First-principles data

Br2ClRbTl2 [Cm] by r²SCAN => formation enthalpy -1.44 eV per atom